Simulation summary

PtSO4 in C2/c
functional: hybrid DFT (HSE06)
total magnetic moment per atom: 0.00 μB per atom

CaZrNi2As2 in P-3m1
functional: DFT (r2SCAN)
volume: 17.5 A^3/atom